First-principles data

YLi$_3$Sb$_2$ in #164 by mBEEF -> ΔH$_f$ -0.92 eV atom⁻¹
NbHfCSb in #186 by HSE06 -> ΔH$_f$ -0.72 eV atom⁻¹